Formula	System	Method	Remark	E<sub>seg</sub> at the most stable segregation site, relative to a substitutional site in bulk Al<sub>3</sub>Sc (negative if bound) [eV]
Si on the Al site at the Σ11 (113)[1-10] symmetric tilt grain boundary in L1_2 Al<sub>3</sub>Sc	area per solute atom of 1.11 nm²	r²SCAN	not checked against measurements	-0.31